Computed values

Within r2SCAN, Co4Al2InGe (Pmmm) is found to have a density of electronic states g(E) within roughly 0.4 eV on either side of the Fermi level of 0.401 states/eV per atom, a spin polarization near E<sub>F</sub> of 15.91 %, a highest Γ-point phonon frequency of the simulation cell of 327.1 1/cm, a maximum spin magnetic moment on a single atom of 0.909 μB and a mixing energy relative to Co<sub>4</sub>Al<sub>3</sub>Ge and Co<sub>4</sub>In<sub>3</sub>Ge in the Pmmm structure of 40.40 meV/atom.